Calculated properties

[r2SCAN meta-GGA] monoclinic Y2ScC in C2/c, no. 15: bulk elastic modulus = 60 GPa
[PET-MAD-S 1.6 (machine-learned potential)] rhombohedral Mg2Pb3S3Se2 in R-3m, no. 166: bulk elastic modulus = 58 GPa
[PET-OMat-S (machine-learned potential)] Nb5B2P in I4/mcm: bulk elastic modulus = 221 GPa
[SevenNet-0 (machine-learned potential)] tetragonal Zr3TiVAg in I4/mmm, no. 139: bulk elastic modulus = 111 GPa
[HSE06 hybrid DFT] monoclinic Ca3MgC6 in Pm, no. 6: bulk elastic modulus = 68 GPa
[PET-OMAD-S (machine-learned potential)] Ba2PdPH in P21/m: bulk elastic modulus = 32 GPa
[MACE-MPA-0 (machine-learned potential)] tetragonal TiV3Rh4 in I4/mmm, no. 139: bulk elastic modulus = 202 GPa
[GGA-PBEsol] triclinic ScMg2Cu2 in P-1, no. 2 (remark: doubtful: a reported test of magnetic order or of stability may not show what is said of it): bulk elastic modulus = 68 GPa
[SevenNet-0 (machine-learned potential)] tetragonal Mn2FeAl3 in P4/mmm, no. 123: bulk elastic modulus = 150 GPa
[MEAM (force field)] MnCoFe6Ni16 in Cmmm: bulk elastic modulus = 184 GPa
[r2SCAN meta-GGA] tetragonal BaZnBiSb in I4/mmm, no. 139: bulk elastic modulus = 39 GPa
[PET-MAD-S 1.6 (machine-learned potential)] tetragonal Au2In3Sb in P-4m2, no. 115: bulk elastic modulus = 63 GPa
[MACE-MPA-0 (machine-learned potential)] monoclinic Fe2Ir3RhPt3 in Cm, no. 8 (remark: not the ground state): bulk elastic modulus = 277 GPa
[MACE-MPA-0+D3(BJ) (machine-learned potential)] tetragonal Hf2Pt2AlSb in I-42d, no. 122: bulk elastic modulus = 162 GPa
[EAM (force field)] monoclinic CuAl11 in C2/m, no. 12: bulk elastic modulus = 80 GPa
[MACE-MPA-0 (machine-learned potential)] trigonal FeIr2 in P-3m1, no. 164: bulk elastic modulus = 284 GPa
[GGA-PBEsol] triclinic Y3CuO6 in P-1, no. 2: bulk elastic modulus = 149 GPa
[SevenNet-0 (machine-learned potential)] monoclinic Ba5SrS6 in C2/m, no. 12: bulk elastic modulus = 33 GPa
[GGA-PBEsol] LaPtAlSi2 in I4mm: bulk elastic modulus = 117 GPa
[PET-OMAD-S (machine-learned potential)] tetragonal BaPdAlSi2 in I-4m2, no. 119: bulk elastic modulus = 80 GPa
[PET-OMat-S (machine-learned potential)] Y3Sc5C2N2S4 in Cm: bulk elastic modulus = 119 GPa
[PET-OMat-S (machine-learned potential)] Co2AgCu2Al5 in Cm: bulk elastic modulus = 121 GPa
[GGA-PBEsol] tetragonal Nb5Ru in P4/mmm, no. 123: bulk elastic modulus = 208 GPa
[EAM (force field)] Ti3Co2Al in P4/mmm: bulk elastic modulus = 110 GPa
[MACE-MPA-0 (machine-learned potential)] tetragonal Ti8Ta4Co3Ni in I4/mmm, no. 139: bulk elastic modulus = 158 GPa
[MACE-MPA-0 (machine-learned potential)] Cs4SnPb3Br12 in I4/m: bulk elastic modulus = 17 GPa
[GGA-PBEsol] tetragonal Na2SrCoO4 in I-4, no. 82: bulk elastic modulus = 74 GPa
[MACE-MPA-0 (machine-learned potential)] tetragonal Ti4CrN5 in I4/mmm, no. 139 (remark: not the ground state): bulk elastic modulus = 242 GPa
[Stillinger-Weber (force field)] triclinic Zn3Cd3S4Se2 in P1, no. 1: bulk elastic modulus = 70 GPa
[EAM (force field)] NiAgCu2 in I4/mmm: bulk elastic modulus = 113 GPa
[GGA-PBEsol] Y2ZrN3 in P-3m1: bulk elastic modulus = 203 GPa
[vdW-DF-cx] tetragonal CdHgZn2S4 in I-4, no. 82: bulk elastic modulus = 64 GPa